First-principles data

Crystal  Case  expt.  Theory  Remark  Result
GaN  Si dopant on a N site (Si(N)), total magnetic moment 1 μB for q = 0 and 0 μB for q = -1  GaN (P63mc): defect level above the valence band 0.19 eV (for Si, acceptor); GaN (wurtzite, P63mc): defect level above the valence band 0.19 eV (for Si, deep acceptor, N site)  DD-r²SCAN  -  acceptor ionization energy (-1/0) 1.99 eV; transition level ε(-1/0) measured down from the CBM 1.70 eV
beta-Si3N4  Zr dopant on a Si site (Zr(Si)), total magnetic moment 1 μB for q = -1 and 0 μB for q = -2  -  HSE06  such values missed their lab check  Franck–Condon relaxation energy in charge state -1 after a vertical transition from charge state -2 1.55 eV; SHR in charge state -1, from the geometry of charge state -2 31; effective phonon energy ħΩ in charge state -1, along the -1/-2 configuration coordinate 45 meV; Franck–Condon relaxation energy in charge state -2 after a vertical transition from charge state -1 1.10 eV; SHR in charge state -2, from the geometry of charge state -1 21; effective phonon energy ħΩ in charge state -2, along the -1/-2 configuration coordinate 46 meV